Calculated properties

When an O atom (bonded to 3 In; 3.32 Å from the defect) at interstitial H (charge +1; as a hydroxyl; nearest metals Ga at 2.5 Å, Zn at 2.7 Å, In at 2.9 Å, Ga at 3.0 Å and In at 3.0 Å) in amorphous InGaZnO4 of low density (5.24 g/cm³) is calculated with DFT-r2SCAN (remark: not checked against measurements; a learned potential made the glass; without the cell's charged background, about 0.2 eV higher per unit of positive charge; with the core hole its sign may differ), the initial-state chemical shift of the O 1s binding energy from its mean in the defect-free film is 0.22 eV and the defect-induced initial-state shift in the O 1s binding energy of the same atom is 0.17 eV.